Simulation summary

A neutral Cd vacancy (site 5 of 5) in Cd5ZnS6 (space group Pm) (24-atom cell, from the pure elements) was studied in PET-OMat-S+D3(BJ) (machine-learned potential), where its ΔE$_f$ equals 3.99 eV.

Within HSE06, a neutral O vacancy in TaAlPb$_2$O$_6$ (space group R$\bar{3}$, rhombohedral) (40-atom simulation cell, with respect to the elemental phases) (remark: doubtful: it includes the strain energy of another functional's geometry) is found to have a ΔE$_f$ of 5.51 eV.

Within PBEsol, neutral antisite P on the Ga sublattice in ordered Ga$_{0.5}$Al$_{0.5}$P$_{0.5}$Sb$_{0.5}$ (space group P$\bar{4}$m2, tetragonal) (32-atom simulation cell, with respect to the elemental phases) is found to have a ΔE$_f$ of 1.89 eV.

Neutral N in an interstitial position in ScLaC (space group Pmmn, orthorhombic) (36-atom simulation cell, with respect to the elemental phases) was studied in HSE06 (remark: doubtful: it includes the strain energy of another functional's geometry), where its ΔE$_f$ equals -2.45 eV.

A neutral F vacancy (4-fold site) in Ag$_3$FeF$_7$ (space group Cmmm, orthorhombic) (33-atom simulation cell, with respect to the elemental phases) was studied in HSE06 (remark: not the ground state; doubtful: it includes the strain energy of another functional's geometry), where its ΔE$_f$ equals 1.29 eV.

A neutral La vacancy in NbLaBa$_2$O$_6$ (space group I4/m, tetragonal) (40-atom simulation cell, with respect to the elemental phases) was studied in PBEsol, where its ΔE$_f$ equals 11.77 eV.

Within OFR2, a neutral N interstitial in Sc2Pd5Al (space group Pbam) (32-atom cell, from the pure elements) (remark: doubtful: it includes the strain energy of another functional's geometry) is found to have a ΔE$_f$ of -0.20 eV.

Within PET-OMat-S (machine-learned potential), a neutral Hg interstitial in HgZn2SeTe2 (space group P1) (24-atom cell, from the pure elements) is found to have a ΔE$_f$ of 1.69 eV.

A neutral Sb vacancy in ordered Ga$_{0.5}$Al$_{0.5}$P$_{0.75}$Sb$_{0.25}$ (space group P3m1, trigonal) (32-atom simulation cell, with respect to the elemental phases) was studied in SevenNet-l3i5 (machine-learned potential), where its ΔE$_f$ equals 1.46 eV.

Within mBEEF, a neutral Ru-on-Ga antisite (11-fold site) in HfRuGa5 (space group P4/mmm) (28-atom cell, from the pure elements) (remark: doubtful: it includes the strain energy of another functional's geometry) is found to have a ΔE$_f$ of 0.68 eV.

A neutral Pd vacancy (next to 6 Nb and 6 Pd) in Pd$_5$Nb$_4$ (space group I4/mmm, tetragonal) (supercell of 27 atoms, under niobium-rich conditions) was studied in PET-MAD-S 1.6 (machine-learned potential), where its ΔE$_f$ equals 1.63 eV.

A neutral S vacancy in sodium sulfite (space group P$\bar{3}$, trigonal) (36-atom simulation cell, with respect to the elemental phases) was studied in PBEsol, where its ΔE$_f$ equals 9.87 eV.

Within PBEsol, a neutral Sn self-interstitial in Bi$_2$SnLa (space group P4/mmm, tetragonal) (32-atom simulation cell, with respect to the elemental phases) (remark: doubtful: the cell, or its vacuum, may be too small for this result) is found to have a ΔE$_f$ of 1.82 eV.

Within r2SCAN+SOC, a neutral Ge vacancy in TiIrGe (space group Pnma) (24-atom cell, from the pure elements) (remark: doubtful: it includes the strain energy of another functional's geometry) is found to have a ΔE$_f$ of 2.18 eV.

Within r2SCAN, a neutral C vacancy (next to 6 W) in W$_3$Ta$_3$C$_2$N$_4$ (space group P3m1, trigonal) (48-atom simulation cell, with respect to the elemental phases) is found to have a ΔE$_f$ of 2.27 eV.

Neutral antisite Au on the Sn sublattice in Sn$_2$Au$_2$Sr$_3$ (space group C2/m, monoclinic) (28-atom simulation cell, with respect to the elemental phases) was studied in PBEsol, where its ΔE$_f$ equals 0.19 eV.